Simulation summary

We ran rev-vdW-DF2 on the band of the Hf-Cl stretch of Cl bonded to Hf (one mode per cell) at the reacting site before the step HfCl3* → HfCl2* + Cl* (earlier: HfCl4 dissociates at its bond to Cl) on bare (-111) surface of monoclinic ZrO₂ (1.3 nm² per periodic cell) (remark: such values missed their lab check in r2SCAN+rVV10) and found that its band position (harmonic approximation) is 384 cm^-1.
We ran harmonic transition-state theory on optB88-vdW//rev-vdW-DF2 on the reaction Rh(EtCp)(chd)* + O* → Rh(chd)* + cyclo[C(CH2CH3)(O)CHCHCHCH]* on Rh(211) precovered with 7.9 O per nm² (1.78 nm² cell, chd: 1,3-cyclohexadiene) (remark: the same calculation in rev-vdW-DF2 missed its lab check on clean surfaces' barriers; the layer rearranges into a higher form than its reference, and a lower one may exist; an adsorbate's ring lies on the surface, and has nearly left its metal; the surface itself rearranges; DFT didn't follow the whole path; may be too fast, as any rise to the separated fragments isn't counted) and found that its log10 k_fwd (s⁻¹ per site, unit coverages) at 200 °C is -2.5, its log10 k_fwd (s⁻¹ per site, unit coverages) at 300 °C is 0.2 and its log10 k_fwd (s⁻¹ per site, unit coverages) at 400 °C is 2.2.
We ran rev-vdW-DF2 on the surface reaction SiH₂I₂_ad → SiHI₂_ad + H_ad on Si-terminated WSi₂(112) (tetragonal phase) in the presence of 5.6 coadsorbed I per nm² (slab cell with a surface area of 1.24 nm²) (remark: not checked against measurements; the surface itself rearranges; the layer rearranges into a higher form than its reference, and a lower one may exist; the layer has a lower arrangement that the search missed; may include a further rebuilding of the surface) and found that its reaction energy at infinite separation of the adsorbed species is 0.29 eV.
We ran HSE06 on r²SCAN geometries on an O atom (bonded to 3 Ga; 2.64 Å from the defect) at interstitial H (charge -1; as H on metal; nearest metals Ga at 1.5 Å, Zn at 2.1 Å, Ga at 2.7 Å, Zn at 2.9 Å and Ga at 3.1 Å) in amorphous Ga-Zn oxide (Ga:Zn = 1:1) (remark: such values missed their lab check; a learned potential made the glass; usually not the lowest form at this charge; includes a lasting rearrangement of the glass) and found that its C_Q(¹⁷O) is 5.26 MHz.
We ran DD-PBE0 on HSE06 geometries on Agᵢ in baddeleyite-type HfO₂ (charge 0, spin 1/2, about C1 symmetry, nucleus: O with 4 Hf at 2.11 to 2.32 Å, 2.9 Å from the atom with the most spin) (remark: this charge is never the stable one) and found that its isotropic ¹⁷O HFCC is -13.5 MHz, its anisotropic ¹⁷O hyperfine coupling constant b (A∥ = a + 2b) is -7.14 MHz, its nuclear quadrupole coupling constant of ¹⁷O is 0.51 MHz and its spin density integrated over the atom's Voronoi cell is 0.066 electrons.
We ran ωB97X-D3(BJ) on the In(CH₃)₃···(CH₃)₃CNH₂ reactant complex on the gas-phase protonolysis pathway to In((CH₃)₃CNH)(CH₃)₂ + CH₄ (spin singlet) and found that its relative entropy at 298 K and 1 bar (vs. separated reactants) is -174.7 J/(mol K) and its total Hirshfeld charge of the reactant 1 fragment is -0.26 e.
We ran rev-vdW-DF2 on the surface reaction CH₃CH(CH₃)OH* → CH₃CH(CH₃)O* + H* over Ru(0001) at a chd coverage of 1.9 per nm² (1.59 nm² cell, chd: 1,3-cyclohexadiene) (remark: this method missed its lab check on clean surfaces' barriers) and found that its barrier height from the adsorbed reactant to the transition state is 0.47 eV.
When a freestanding [100]-oriented nanowire, 0.96 nm in diameter, of Mo₃Si (space group Pm-3n) (Mo₁₈Si₆ per period, 24 atoms in total) is calculated with r2SCAN meta-GGA, the fraction of bulk bonds broken in the ideal cut (bond cutoff 3.28 Å) is 29 % and the fraction of undercoordinated atoms in the ideal bulk-cut structure is 79 %.
When the B(N)–Mg(B) center in h-BN (space group P6₃/mmc) (at the measured lattice, charge 0, spin 1/2, about C1 symmetry, nucleus: N with 3 B at 1.45 to 1.47 Å, 2.52 Å from the atom with the most spin) is calculated with r²SCAN on HSE06 geometries (remark: in a test radical the isotropic part was over 25% off the all-electron value), the isotropic ¹⁴N hfcc is 0.76 MHz and the ¹⁴N anisotropic hyperfine constant b (A∥ = a + 2b) is 1.18 MHz.
We ran r²SCAN ΔSCF on r²SCAN+rVV10 geometries on an O atom (in HO2; bonded to H and O, and to Zn of the surface; accepting an H bond from O, donating an H bond to O) of reacted H2O2 (split into HO2 (on Zn) and H (on O)) on hydroxylated wurtzite ZnO(0001), with 5.6 bridging OH per nm² (coverage 0.92 per nm²) (remark: the slab has an unscreened polarization field; other products may be lower) and found that its core-hole screening contribution to the O 1s BE shift relative to the substrate signal is 0.99 eV.
We ran LAK with a full core hole on r²SCAN geometries on an O atom (neighbours Ga at 1.84 Å (which has 4 O), Ga at 1.97 Å (4 O), In at 2.20 Å (5 O), In at 2.29 Å (6 O)) in amorphous mixed oxide of indium, gallium and zinc in the atomic proportions 2:3:1 (defect-free, melt-quenched sample 6, broadened by 1 eV, energy scale aligned to the experimental peak of ZnO) (remark: such values missed their lab check; a learned potential made the glass) and found that its rising-edge energy at 0.25 Mb in the O K-edge absorption spectrum is 532.72 eV, its intensity-weighted mean energy of the O K-edge absorption (528–548 eV) is 538.51 eV, its position of the 1st of 3 absorption peaks at the O K edge is 534.3 eV, its energy of the 2nd of 3 maxima in the oxygen K-edge X-ray absorption spectrum is 536.5 eV and its O K-edge absorption peak energy (3rd of 3 peaks) is 543.1 eV.
When the reaction MoH2(cyclo[CCHCHCHCH])(Cp)* → MoH2(Cp)* + cyclo[CCHCHCHCH]* on Mo(110) is calculated with harmonic transition-state theory on r²SCAN+rVV10//rev-vdW-DF2 (remark: the same calculation in rev-vdW-DF2 missed its lab check on barriers; an adsorbate's ring lies on the surface, and has nearly left its metal), the log10 kf(200 °C) in s⁻¹ is 4.5, the log10 kf(300 °C) in s⁻¹ is 6.0 and the log10 kf(400 °C) in s⁻¹ is 7.0.
When the reaction Nb-O + NH3 → Nb-NH2 + H-O of one molecule with one Nb-O bond in non-crystalline Nb₂O₅ (for one 1.86 Å Nb–O bond selected for low product energy, attacked Nb coordinated by 5 O, leaving O by 2 Nb, Nb–O–Nb angle 110°) is calculated with r²SCAN+rVV10 (remark: not checked against measurements; a learned potential made the glass; other bonds change too; the search is unsure in glasses with a metal; counted from a lower form of the glass), the E(pre-reaction complex) − E(empty glass) − E(free molecule) is -0.95 eV.
We ran optB86b-vdW on a bilayer of H-MoSeTe (Te-Mo-Se from the bottom) on H-MoSeTe (Se-Mo-Te from the bottom) in AbA CbC stacking (sites lettered from the bottom, anions in capitals) (remark: not checked against measurements; sensitive to the choice of valence shells) and found that its energy measured from that of the AbA BaB registry is 48.89 meV per unit cell and its interlayer separation measured between the facing planes of atoms is 3.745 angstrom.
When the aqueous SiF₃-N(CH₃)SiH₃ + HF + H₃O⁺ reaction (Si–N cleavage, SiCN cluster model) (microsolvated by 3 additional H2O, c(preassociated etchant) = 1 mol/L, associative path) is calculated with r²SCAN-D4/SMD//B3LYP-D4 (remark: this method missed its lab check; the change with temperature is unreliable; rough, as its top isn't a saddle; ωB97M-V's Si-N barriers are far below those from measured etch rates), the per-bond log10 TST rate (rate in s⁻¹) for 1 M preassociated etchant at T = 80 °C is 4.0.
We ran transition-state theory on rev-vdW-DF2//r²SCAN+rVV10 on the reaction Si-O-H* + Sn(NMe2)4 → Si-O-Sn(NMe2)3* + HNMe2 (next cycle's ligand exchange; following O-H* + SiCl4 → O-SiCl3* + HCl and then O-SiCl3* + H2O → O-SiCl2(OH)* + HCl and then O-SiCl2(OH)* + H2O → O-SiCl(OH)2* + HCl and then O-SiCl(OH)2* + H2O → O-Si(OH)3* + HCl; the grafted Si is bonded to one O of the surface) on (101) face of α-cristobalite (SiO₂) bearing 4.9 single silanols (≡Si–OH) per square nanometre (A_cell = 1.63 nm²) (remark: r2SCAN+rVV10 missed its lab check on barriers) and found that its decadic logarithm of the unimolecular rate constant (s⁻¹) for reaction of the adsorbed complex at 100 °C is 9.9, its decadic logarithm of the unimolecular rate constant (s⁻¹) for reaction of the adsorbed complex at 200 °C is 10.5, its decadic logarithm of the unimolecular rate constant (s⁻¹) for reaction of the adsorbed complex at 300 °C is 10.9 and its decadic logarithm of the unimolecular rate constant (s⁻¹) for reaction of the adsorbed complex at 400 °C is 11.2.
We ran r2SCAN meta-GGA on an O atom (bonded to 1 In and 3 Zn; 3.44 Å from the defect) at an O vacancy (charge +2; the missing O was bonded to 2 In and 2 Zn; nearest metals Zn at 2.3 Å, Zn at 2.3 Å, In at 2.7 Å, In at 3.0 Å and Zn at 3.0 Å) in amorphous In-Zn oxide (In:Zn = 1:2) (remark: such values missed their lab check; a learned potential made the glass) and found that its C_Q(¹⁷O) is -2.16 MHz and its electric field gradient asymmetry parameter is 0.43.
When layered hexagonal (held flat) GaN with Zn on 12.5% of the cation sites and Sn on 12.5% of the cation sites (stress-free, one quasi-random Ga36Zn6Sn6N48 cell) is calculated with r2SCAN meta-GGA (remark: not checked against measurements), the energy referenced to the wurtzite polymorph is 405.3 meV per formula unit.
When NH₃-mediated water attack that cleaves the Si–O bond of Si(CH₃)₂(OH)-OSiH₃ (a molecular model of a low-κ organosilicate) in aqueous solution (3 additional explicit H₂O, etchant at 1 mol L⁻¹, associative reaction path) is calculated with LC-ωPBE-D3(BJ)/SMD//B3LYP-D4 (remark: this method missed its lab check; in ωB97M-V/SMD it lies below a neighboring minimum, so is no barrier from that side), the G_rel of the Si–O bond-forming, H-transfer transition state TS1 (25 °C, zero at separated reactants) is 78.9 kJ/mol.
We ran B3LYP-D4/C-PCM on In(OH)₂(H₂O)-PH₂ (InP cluster model), second intermediate of In-P bond oxidation by H₂O₂ in aqueous solution (3 further explicit waters, etchant at 1 mol/L, multistep oxidation; at this point: with the bond whole and a new group other than water on the metal after the oxidant has split) and found that its internuclear distance of the scissile In–P bond to the leaving group is 2.558 angstrom.
We ran r²SCAN+rVV10 with HSE06 band edges on Pdᵢ in ordered In₀.₇₅Al₀.₂₅As (space group P-43m) (alloy with ordered site occupancies) (remark: a lower state may be missing) and found that its highest stable charge state is 1 e and its lower end of the stable charge-state range is 0.00 e.
When an O atom (in C10H9Co2O4; bonded to C; O-C 1.14 Å; one of 2 alike) of reacted dicobalt hexacarbonyl tert-butylacetylene (split into C10H9Co2O4 (on Ir), 2 × CO (on Ir) and H (on Ir)) on bare Ir(111) slab (surface coverage 0.63 nm⁻²) is calculated with r²SCAN+rVV10 (remark: other products may be lower), the Δz above the uppermost heavy atom of the adsorbate-free surface is 4.9 angstrom.
When Feᵢ in α-Al₂O₃ (energetically preferred configuration in each charge state) is calculated with DD-r²SCAN (remark: the spin is unsure; not checked against measurements), the (+3/+2) CTL above the VBM is 2.71 eV, the pressure coefficient of ε(+3/+2) − EV is -15 meV/GPa and the d[EC − ε(+3/+2)]/dP is 66 meV/GPa.
When Osᵢ in HfC (space group Fm-3m) is calculated with r2SCAN meta-GGA (remark: not checked against measurements), the solution energy of Os relative to bulk Os is 9.48 eV.